When CoMnB2 in Amm2 is calculated with SevenNet-l3i5 (machine-learned potential) (remark: without LO-TO splitting), the highest zone-center phonon is 673 cm⁻¹.